Simulation summary

formula & case & method & remark & result \\
\hline
gaseous InH(NH2)2 & name: diamidohydridoindium & G0W0@ωB97X-D3(BJ)//ωB97X-D3(BJ) & not checked against measurements & ionisation energy of occupied level 8, counted from the highest, degenerate levels grouped 24.3 eV; ionisation energy of occupied level 9, counted from the highest, degenerate levels grouped 26.0 eV \\
gaseous AlCl3(SMe2) & name: trichloro(dimethyl sulfide)aluminium & G0W0@ωB97X-D3(BJ)//ωB97X-D3(BJ) & not checked against measurements & ionisation energy of occupied level 8, counted from the highest, degenerate levels grouped 14.3 eV; ionisation energy of occupied level 9, counted from the highest, degenerate levels grouped 15.0 eV; ionisation energy of occupied level 10, counted from the highest, degenerate levels grouped 15.7 eV; ionisation energy of occupied level 11, counted from the highest, degenerate levels grouped 16.1 eV; ionisation energy of occupied level 12, counted from the highest, degenerate levels grouped 16.6 eV; ionisation energy of occupied level 13, counted from the highest, degenerate levels grouped 16.9 eV \\
gaseous GaH2(SMe) & name: dihydrido(methanethiolato)gallium & G0W0@ωB97X-D3(BJ)//ωB97X-D3(BJ) & not checked against measurements & ionisation energy of occupied level 8, counted from the highest, degenerate levels grouped 20.3 eV; ionisation energy of occupied level 9, counted from the highest, degenerate levels grouped 24.2 eV; ionisation energy of occupied level 10, counted from the highest, degenerate levels grouped 26.4 eV \\
gaseous InCl3(AsH3) & name: (arsine)trichloroindium & G0W0@ωB97X-D3(BJ)//ωB97X-D3(BJ) & not checked against measurements & ionisation energy of occupied level 8, counted from the highest, degenerate levels grouped 23.7 eV; ionisation energy of occupied level 9, counted from the highest, degenerate levels grouped 24.4 eV; ionisation energy of occupied level 10, counted from the highest, degenerate levels grouped 25.6 eV; ionisation energy of occupied level 11, counted from the highest, degenerate levels grouped 25.9 eV \\
gaseous SbCl2(OEt) & name: dichloro(ethoxo)antimony & G0W0@ωB97X-D3(BJ)//ωB97X-D3(BJ) & not checked against measurements & ionisation energy of occupied level 8, counted from the highest, degenerate levels grouped 13.4 eV; ionisation energy of occupied level 9, counted from the highest, degenerate levels grouped 13.9 eV; ionisation energy of occupied level 10, counted from the highest, degenerate levels grouped 13.9 eV; ionisation energy of occupied level 11, counted from the highest, degenerate levels grouped 14.6 eV; ionisation energy of occupied level 12, counted from the highest, degenerate levels grouped 15.8 eV; ionisation energy of occupied level 13, counted from the highest, degenerate levels grouped 16.4 eV \\